Simulation summary

r²SCAN ΔSCF on r²SCAN+rVV10 geometries run on (2×2)-O_hcp/Ru(0001) at θ_O = 0.25, surface Ru atom (bonded to 9 Ru, and to N of the adsorbate; 1.1 Å below the adsorbate-free surface's top heavy atom) beside intact adsorbed NMe3, coverage 0.99 × 10¹⁴ cm⁻² (remark: its lab check passed, but had no case like this) finished: Ru 3d5/2 XPS peak position on a Fermi-referenced binding-energy scale calibrated with one measured line = 279.62 eV, ΔBE(Ru 3d5/2) vs. the substrate peak = -0.38 eV, initial-state contribution to the Ru 3d5/2 core-level shift relative to the substrate peak = -0.34 eV, relaxation contribution to the Ru 3d5/2 chemical shift with respect to the substrate peak = -0.04 eV
r²SCAN ΔSCF on r²SCAN+rVV10 geometries run on bare RuAl(110), surface Ru atom (bonded to 6 Al and 4 Ru, and to O of the adsorbate; level with the adsorbate-free surface's top heavy atom) beside intact adsorbed EtCOOH, coverage 1.00 per nm² (remark: its lab check passed, but had no case like this; its calibration, in a metal, may not carry over) finished: Ru 3d5/2 XPS peak position on a Fermi-referenced binding-energy scale calibrated with one measured line = 278.67 eV